Computed values

Compound & Case & Method & Remark & Result \\
\hline
amorphous GaZnO_x (Ga/Zn = 2/1) & O atom (bonded to 2 Ga and 1 Zn at 1.80 to 1.92 Å), undefected host, quenched structure no. 5 & LAK on r2SCAN geometries & such values missed their lab check; a learned potential made the glass & quadrupole coupling C_Q of ¹⁷O 4.12 MHz \\
amorphous InZnO_x (In/Zn = 2/1) & O atom (bonded to 1 In and 2 Zn; 3.73 Å from the defect) at an O vacancy holding one H (charge +1; as H on metal; the missing O was bonded to 4 In; nearest metals In at 2.1 Å, In at 2.2 Å, In at 2.4 Å, In at 2.8 Å and Zn at 3.7 Å) & LAK on r2SCAN geometries & such values missed their lab check; a learned potential made the glass; the structure isn't a minimum in HSE06 & quadrupole coupling C_Q of ¹⁷O 4.11 MHz \\
amorphous In-Ga oxide (In:Ga = 1:1) & O atom (bonded to 1 In and 2 Ga; 2.51 Å from the defect) at interstitial H (charge +1; as a hydroxyl; nearest metals In at 2.5 Å, Ga at 2.5 Å, Ga at 2.7 Å, Ga at 3.1 Å and Ga at 3.1 Å) & r²SCAN & such values missed their lab check; a learned potential made the glass; includes a lasting rearrangement of the glass & quadrupole coupling C_Q of ¹⁷O 4.00 MHz; field-gradient asymmetry η 0.59 \\
amorphous InGaO_x (In/Ga = 1/2) & O atom (bonded to 3 Ga; 3.98 Å from the defect) at an O vacancy holding two H (charge 0; as two H on metals; the missing O was bonded to 3 Ga; nearest metals Ga at 1.9 Å, Ga at 2.3 Å, Ga at 2.7 Å, Ga at 3.0 Å and Ga at 3.3 Å) & r²SCAN & such values missed their lab check; a learned potential made the glass; includes a lasting rearrangement of the glass & quadrupole coupling C_Q of ¹⁷O 4.77 MHz; field-gradient asymmetry η 0.36 \\